Simulation summary

Crystal & Symmetry & Case & Functional & Result \\
\hline
trigonal ordered Cd0.5Zn0.5S & P3m1 & (10-10) plane strained biaxially by +2.4%, remaining dimensions unchanged & Stillinger-Weber (force field) & strain energy per atom 13.16 meV atom⁻¹; average of the two in-plane principal stresses (tension taken as positive) 3.672 GPa \\
CuAgBr2 & R3m & -1% uniaxial strain along [0001] & GFN1-xTB (tight binding) & strain energy per atom 0.317 meV atom⁻¹; uniaxial normal stress (compression negative) -0.358 GPa \\
TiNbN2 & P4/mmm & +0.8% uniaxial strain along [001] & SCAN & strain energy per atom 0.962 meV atom⁻¹; uniaxial normal stress (compression negative) 4.048 GPa \\
monoclinic TaNbO5 (tantalum niobium oxide) & Pm & biaxial ε∥ = +2.4%, (001) plane & GGA-PBEsol & strain energy per atom 22.46 meV atom⁻¹; average of the two in-plane principal stresses (tension taken as positive) 10.65 GPa \\
pyrochlore yttrium hafnate & Fd-3m & uniaxial strain ∥ [001]: -2% & SevenNet-0 (machine-learned potential) & strain energy per atom 4.245 meV atom⁻¹; uniaxial normal stress (compression negative) -5.095 GPa \\
Mg2STe & P3m1 & +2% biaxial strain in the (11-20) plane, other dimensions held & GGA-PBEsol & strain energy per atom 5.876 meV atom⁻¹; average of the two in-plane principal stresses (tension taken as positive) 1.816 GPa \\
monoclinic HgZn3S3Te & Cm & uniaxial strain ∥ [001]: +0.75% & GGA-PBEsol & strain energy per atom 0.227 meV atom⁻¹; uniaxial normal stress (compression negative) 0.431 GPa \\
monoclinic In2Al2N3As & Cm & uniaxial strain ∥ [010]: +1.2% & LDA & strain energy per atom 1.111 meV atom⁻¹; uniaxial normal stress (compression negative) 1.907 GPa \\
tetragonal YVAs2 (yttrium vanadium arsenide) & P4/mmm & biaxial ε∥ = +1.5%, (001) plane & MACE-MPA-0 (machine-learned potential) & strain energy per atom 5.432 meV atom⁻¹; average of the two in-plane principal stresses (tension taken as positive) 2.639 GPa \\
orthorhombic InAlAsBi & Pmm2 & biaxial ε∥ = -1%, (100) plane & PBEsol+D3 & strain energy per atom 1.836 meV atom⁻¹; average of the two in-plane principal stresses (tension taken as positive) -1.004 GPa \\
rhombohedral ordered AlP0.5As0.5 & R3m & biaxial ε∥ = +3.6%, (0001) plane & WC & strain energy per atom 28.31 meV atom⁻¹; average of the two in-plane principal stresses (tension taken as positive) 5.530 GPa \\
wurtzite indium nitride & P63mc & uniaxial strain ∥ [0001]: +1.5% & GGA-PBE & strain energy per atom 1.823 meV atom⁻¹; uniaxial normal stress (compression negative) 2.587 GPa \\